Within DFT-PBEsol, NiSi$_2$ (nickel disilicide) (space group Fm-3m) (fluorite-type structure, in tension along [110], other stresses relaxed) (remark: not checked against measurements; in r2SCAN an instability sets in before the peak) is found to have an engineering strain corresponding to the ideal tensile strength of 22.5 %.
Within DFT-r2SCAN, CuPd (space group Pm-3m) (in tension along [100], other stresses relaxed) (remark: not checked against measurements; in r2SCAN an instability sets in before the peak) is found to have an engineering strain corresponding to the ideal tensile strength of 7.5 %.
Rh (rhodium metal) (space group Fm-3m) (in tension along [211], other stresses relaxed) was studied in DFT-PBEsol (remark: not checked against measurements; in r2SCAN an instability sets in before the peak), where its engineering strain corresponding to the ideal tensile strength equals 15 %.
Within DFT-PBEsol, RhAl (rhodium aluminide) (space group Pm-3m) (in tension along [110], other stresses relaxed) (remark: not checked against measurements; in r2SCAN an instability sets in before the peak) is found to have an engineering strain corresponding to the ideal tensile strength of 25 %.
Within DFT-r2SCAN, an ordered alloy with N on 1 of 8 As sites in GaAs (space group F-43m) (neutral Ga8As7N cell of symmetry F-43m, in tension along [111], other stresses relaxed) (remark: not checked against measurements; the structure may change to another form before the highest stress; earlier instabilities weren't tested) is found to have an engineering strain corresponding to the ideal tensile strength of 19.1 % and a relative change in ideal tensile strength (ITS) compared with the undoped material of -18.8 %.
Within RPBE, TiAl3 (space group I4/mmm) (D022 structure, in tension along [110], other stresses relaxed) (remark: not checked against measurements) is found to have an engineering strain corresponding to the ideal tensile strength of 17.5 %.
Ti$_2$N (dititanium nitride) (space group P4$_2$/mnm) (anti-rutile-type structure, in tension along [001], other stresses relaxed) was studied in RPBE (remark: not checked against measurements), where its engineering strain corresponding to the ideal tensile strength equals 27.5 %.
SiO$_2$ (silicon dioxide) (space group P4$_1$2$_1$2) (α-cristobalite structure, in tension along [110], other stresses relaxed) was studied in DFT-PBEsol (remark: not checked against measurements; in r2SCAN an instability sets in before the peak), where its engineering strain corresponding to the ideal tensile strength equals 55 %.
Within DFT-PBEsol, AlAs (aluminum arsenide) (space group F-43m) (in tension along [210], other stresses relaxed) (remark: not checked against measurements) is found to have an engineering strain corresponding to the ideal tensile strength of 21 %.
NiAl3 (space group Pnma) (cementite-type structure, axes c < a < b, in tension along [001], other stresses relaxed) was studied in DFT-r2SCAN (remark: not checked against measurements), where its engineering strain corresponding to the ideal tensile strength equals 15 %.
LiF (lithium fluoride) (space group Fm-3m) (in tension along [110], other stresses relaxed) was studied in DFT-PBEsol (remark: not checked against measurements; in r2SCAN an instability sets in before the peak), where its engineering strain corresponding to the ideal tensile strength equals 27.5 %.